Computed values

formula & space group & system & method & remark & result \\
\hline
monoclinic Ge3AsP2 & C2/m & indium replacing germanium (next to 1 Ge and 3 P), 1 out of 18 & DFT (LDA) & doubtful & net μ_spin per cell 0.122 μ_B; maximum local spin moment 0.009 μ_B \\
PdNi2Zn3 & - & (110) film, about 8 Å thick, with Cu for the outermost Ni & DFT-r2SCAN & - & computed band-gap energy 0.00 eV \\